First-principles data

r2SCAN predicts that rhombohedral V₄W in R-3m, rhombohedral has a density of states within about 0.2 eV of the Fermi level of 1.373 states/eV per atom, a Drude plasma energy (mean over directions) of 6.693 eV, a Drude plasma energy (in the basal plane) of 6.919 eV, a Drude plasma energy (along c) of 6.216 eV, a resistivity times mean free path, ρλ (mean over directions) of 4.883 10⁻¹⁶ Ω m² and a resistivity times mean free path, ρλ (in the basal plane) of 4.510 10⁻¹⁶ Ω m².
PBEsol gives trigonal MgLaAg₂Hg₂ in P-3m1, trigonal a density of states within about 0.2 eV of the Fermi level of 0.633 states/eV per atom, a shear modulus (Hill average) of 8.29 GPa, a Young's modulus (Hill average) of 23.91 GPa, an elastic constant C11 of 115.9 GPa, an elastic constant C12 of 72.98 GPa and an elastic constant C13 of 49.64 GPa.
PBEsol predicts that HfSnO4 in Pnc2 has a mean electronic relative permittivity of 4.716 and a long-wavelength refractive index (mean over directions) of 2.172.
AFQMC predicts that orthorhombic Li₃HF₂ in Immm, orthorhombic has a cohesive energy of 3.795 eV/atom.